First-principles data

When La4IrPt2 in C2/m is calculated with r2SCAN meta-GGA, the zz component of the Ir electric-field-gradient tensor in its principal axis system is -11.9 ×10²¹ V/m², the asymmetry parameter η of the Ir EFG tensor is 0.77, the Ir quadrupolar coupling constant CQ (absolute value) is 234 MHz, the highest Ir NQR frequency is 128 MHz, the zz component of the Pt electric-field-gradient tensor in its principal axis system is -13.7 ×10²¹ V/m² and the asymmetry parameter η of the Pt EFG tensor is 0.24.
We ran r2SCAN meta-GGA on PdAuSn₆ in C2/m and found that its zz component of the Au electric-field-gradient tensor in its principal axis system is 5.65 ×10²¹ V/m² and its asymmetry parameter η of the Au EFG tensor is 0.16.
When Y₂HfIr₄Si₃ in P4̄m2 is calculated with r2SCAN meta-GGA, the zz component of the Hf electric-field-gradient tensor in its principal axis system is 8.60 ×10²¹ V/m², the Hf quadrupolar coupling constant CQ (absolute value) is 701 MHz and the highest Hf NQR frequency is 150 MHz.
When KCeAgTe₄ in Pmmn is calculated with r2SCAN+rVV10, the zz component of the K electric-field-gradient tensor in its principal axis system is 0.32 ×10²¹ V/m², the asymmetry parameter η of the K EFG tensor is 0.14, the K quadrupolar coupling constant CQ (absolute value) is 0.465 MHz and the highest K NQR frequency is 0.233 MHz.
We ran r2SCAN meta-GGA on HfAu₄Zn₃ in P4/mmm and found that its zz component of the Hf electric-field-gradient tensor in its principal axis system is -5.28 ×10²¹ V/m², its Hf quadrupolar coupling constant CQ (absolute value) is 430 MHz, its highest Hf NQR frequency is 92.1 MHz, its zz component of the Au electric-field-gradient tensor in its principal axis system is -3.32 ×10²¹ V/m² and its asymmetry parameter η of the Au EFG tensor is 0.88.
We ran r2SCAN meta-GGA on Na₂BaOsO₅ in Immm and found that its zz component of the Os electric-field-gradient tensor in its principal axis system is 4.73 ×10²¹ V/m², its asymmetry parameter η of the Os EFG tensor is 0.06, its Os quadrupolar coupling constant CQ (absolute value) is 98.4 MHz and its highest Os NQR frequency is 49.2 MHz.
We ran r2SCAN meta-GGA on La₄NiAg in P2₁/m and found that its zz component of the Ni electric-field-gradient tensor in its principal axis system is 6.42 ×10²¹ V/m², its asymmetry parameter η of the Ni EFG tensor is 0.20, its Ni quadrupolar coupling constant CQ (absolute value) is 25.1 MHz, its highest Ni NQR frequency is 12.7 MHz, its zz component of the Ag electric-field-gradient tensor in its principal axis system is 8.76 ×10²¹ V/m² and its asymmetry parameter η of the Ag EFG tensor is 0.43.
When Co₃Ni₂Ir₂ in C2/m is calculated with r2SCAN meta-GGA, the zz component of the Ir electric-field-gradient tensor in its principal axis system is -4.32 ×10²¹ V/m² and the asymmetry parameter η of the Ir EFG tensor is 0.04.
When SrNbIr in P4/nmm is calculated with r2SCAN meta-GGA, the zz component of the Ir electric-field-gradient tensor in its principal axis system is -13.7 ×10²¹ V/m², the asymmetry parameter η of the Ir EFG tensor is 0.00, the Ir quadrupolar coupling constant CQ (absolute value) is 270 MHz and the highest Ir NQR frequency is 135 MHz.
We ran r2SCAN meta-GGA on triple perovskite NaBa₃Ir₂O₉ in P6₃/mmc and found that its zz component of the Ir electric-field-gradient tensor in its principal axis system is -14.7 ×10²¹ V/m² and its asymmetry parameter η of the Ir EFG tensor is 0.00.
When Cu₄Au₄Ge in I4/mmm is calculated with r2SCAN meta-GGA, the zz component of the Au electric-field-gradient tensor in its principal axis system is 5.66 ×10²¹ V/m² and the asymmetry parameter η of the Au EFG tensor is 0.06.
When Fe2Pd2Pt in Immm is calculated with r2SCAN meta-GGA, the zz component of the Pt electric-field-gradient tensor in its principal axis system is 8.18 ×10²¹ V/m² and the asymmetry parameter η of the Pt EFG tensor is 0.68.
We ran r2SCAN meta-GGA on AcMgOsO₆ in P312 and found that its zz component of the Os electric-field-gradient tensor in its principal axis system is -29.7 ×10²¹ V/m², its asymmetry parameter η of the Os EFG tensor is 0.00, its Os quadrupolar coupling constant CQ (absolute value) is 618 MHz and its highest Os NQR frequency is 309 MHz.
We ran r2SCAN meta-GGA on LaMgPt₂Ga in I4̄m2 and found that its zz component of the Pt electric-field-gradient tensor in its principal axis system is -22.9 ×10²¹ V/m² and its asymmetry parameter η of the Pt EFG tensor is 0.85.
When Pt₃AgB in R3̄m is calculated with r2SCAN meta-GGA, the zz component of the Pt electric-field-gradient tensor in its principal axis system is -8.26 ×10²¹ V/m² and the asymmetry parameter η of the Pt EFG tensor is 0.04.
When HgInSBr in P3m1 is calculated with r2SCAN+rVV10, the zz component of the Hg electric-field-gradient tensor in its principal axis system is -28.7 ×10²¹ V/m², the asymmetry parameter η of the Hg EFG tensor is 0.00, the Hg quadrupolar coupling constant CQ (absolute value) is 269 MHz and the highest Hg NQR frequency is 134 MHz.